According to MACE-MPA-0 (machine-learned potential), CuLa$_{2}$Pd in Fm$\bar{3}$m, No. 225 has a lowest ω$_{opt}$(Γ) (< 0 if imaginary) of 31.13 cm^-1.
At the DFT-LDA level, AlGeTi$_{4}$ in I422, No. 97 shows a mean density of states in a window of roughly ±0.2 eV centred on E$_{F}$ of 0.844 states/eV per atom.
At the GGA-PBEsol level, AlGaN$_{2}$ in R3m, No. 160 shows a lowest ω$_{opt}$(Γ) (< 0 if imaginary) of 112.9 cm^-1.
According to r2SCAN+rVV10, As$_{6}$Ga$_{5}$In$_{3}$P$_{2}$ in R3m, No. 160 has a conduction-band effective mass of 0.04 m_e.
At the r²SCAN level, AlB2-type hafnium diboride (-1.5% [11$\bar{2}$0] uniaxial strain) shows a mean ε$_{trans}$ of 0.233 %.
According to GGA-PBEsol, GeLa$_{2}$Ni$_{2}$Si in P$\bar{6}$m2, No. 187 has a single-crystal elastic constant C33 of 126.6 GPa, a single-crystal elastic constant C44 of 32.37 GPa, a direction-averaged Drude plasma frequency of 4.188 eV, a Drude plasma frequency for light polarized in the basal plane of 4.795 eV, an unscreened plasma frequency along c of 2.573 eV and a ρ$_{0λ}$ averaged over transport directions of 11.34 10⁻¹⁶ Ω m².
At the SCAN level, GeMg$_{4}$O$_{8}$Si in F$\bar{4}$3m, No. 216 (remark: doubtful: the pseudopotential, basis or grid may have caused an error) shows an average volume per atom of 10 Å³ per atom.
At the GGA-PBEsol level, rutile tungsten dioxide in P4$_{2}$/mnm, No. 136 (-1% biaxial strain parallel to (100)) shows a mean density of states in a window of roughly ±0.2 eV centred on E$_{F}$ of 0.235 states/eV per atom, a direction-averaged Drude plasma frequency of 4.151 eV, a ρ$_{0λ}$ averaged over transport directions of 17.08 10⁻¹⁶ Ω m², an E$_{strained}$ − E$_{unstrained}$ of 2.582 meV per atom and a mean biaxial stress (tension positive) of -3.869 GPa.
According to r²SCAN, AuBr$_{7}$PbSn in P1, No. 1 (remark: doubtful) has an average ε$_{∞}$ of 5.275 and a zero-frequency electronic refractive index (directional average) of 2.297.
At the HSE level, arsenopyrite-type RuSSb shows a computed E$_{g}$ of 1.5 eV.
According to HSE, Cl$_{6}$LuRb$_{3}$ in R$\bar{3}$, No. 148 has a lowest ω$_{opt}$(Γ) (< 0 if imaginary) of 46.44 cm^-1.
At the MEAM (force field) level, Cu3Au-type MnNi$_{3}$ (uniaxial strain ∥ [001]: +2%, transverse dimensions constant) shows a lowest ω$_{opt}$(Γ) (< 0 if imaginary) of 201.6 cm^-1.
At the r²SCAN level, beryllium sulfide in P4$_{2}$/mnm, No. 136 (+1.5% biaxial strain parallel to (001)) (remark: without LO-TO splitting) shows a highest phonon wavenumber at q = 0 (without LO–TO splitting) of 609 cm^-1.
According to HSE, CoLaSi$_{3}$ in Fmm2, No. 42 has an average volume per atom of 16 Å³ per atom.
At the r²SCAN level, Cl$_{6}$TiZr in Fm$\bar{3}$m, No. 225 (remark: not the ground state) shows a crystal density of 2.413 g/cm^3, an avg. NN distance r$_{NN}$ of 2.471 angstrom, a cell parameter a of 9.893 angstrom and an average nearest-neighbor distance around Cl (CN = 2) of 2.473 angstrom.
According to GGA-PBEsol, LiGaSe2 in P-4m2 has a G$_{Hill}$ of 16.71 GPa, a VRH-averaged elastic modulus E of 44.19 GPa, a single-crystal elastic constant C11 of 90.02 GPa, a single-crystal elastic constant C12 of 13.20 GPa and a single-crystal elastic constant C13 of 28.64 GPa.
According to MS2, B$_{4}$TiY in Pmma, No. 51 ((2,2) superlattice) has a computed E$_{g}$ of 0.0 eV.
According to AM05, In2SnSTe2 in P3m1 has a mean density of states in a window of roughly ±0.2 eV centred on E$_{F}$ of 0.405 states/eV per atom.
Experimentally, unstrained ZnIn2Se4 (defect chalcopyrite, I-4) has a band gap of 1.82 eV (298 K). At the GW (G0W0 from r2SCAN) level, zinc indium selenide in P$\bar{4}$2m, No. 111 (-2% biaxial strain parallel to (001)) shows a computed E$_{g}$ of 2.1 eV.
According to r²SCAN, O$_{4}$SnTi in I$\bar{4}$m2, No. 119 (+4.5% biaxial strain parallel to (001)) has an E$_{strained}$ − E$_{unstrained}$ of 38.55 meV per atom and a mean biaxial stress (tension positive) of 10.64 GPa.
At the GGA-PBEsol level, InN$_{4}$Sc$_{2}$Y in R3m, No. 160 shows a G$_{Hill}$ of 117.8 GPa, a VRH-averaged elastic modulus E of 293.2 GPa, a single-crystal elastic constant C11 of 371.3 GPa, a single-crystal elastic constant C12 of 110.6 GPa and a single-crystal elastic constant C13 of 98.30 GPa.
According to HSE, Al$_{2}$InN$_{4}$Y in I$\bar{4}$, No. 82 (remark: without LO-TO splitting) has a highest phonon wavenumber at q = 0 (without LO–TO splitting) of 693 cm^-1.
According to r²SCAN, Si$_{2}$Ti$_{2}$Zr in P4/mbm, No. 127 has a crystal density of 4.958 g/cm^3, an avg. NN distance r$_{NN}$ of 2.565 angstrom, a cell parameter a of 6.935 angstrom, a unit-cell parameter c of 3.386 angstrom and a Ti-site bond length averaged over the 6 nearest neighbours of 2.661 angstrom.
According to GGA-PBEsol, Hf$_{2}$N$_{2}$O in I4/mmm, No. 139 (remark: without LO-TO splitting) has a highest phonon wavenumber at q = 0 (without LO–TO splitting) of 811 cm^-1.